We ran DFT-LDA on La2Ir3GeSi4 (space group P-4m2) (at 1.5 GPa) and found that its calculated band gap is 0.0 eV.